When AlAs (zincblende, F-43m) is measured, the bulk modulus is 77 GPa. We ran PET-MAD-S 1.6 (machine-learned potential) on B1 AlAs and found that its bulk elastic modulus is 87 GPa.